DFT results

## wurtzite gallium(III) nitride, point defect Ti_Ga, charge 0, spin 1/2, about Cs symmetry, nucleus: Ga with 4 N at 1.93 to 1.95 Å, 3.23 Å from the atom with the most spin, mean of 2 alike
PBEsol on HSE06 geometries results
remark: the isotropic part lacks core polarization
isotropic ⁶⁹Ga hyperfine coupling a: 88.1 MHz
axial ⁶⁹Ga hyperfine coupling b (A∥ = a + 2b): 1.83 MHz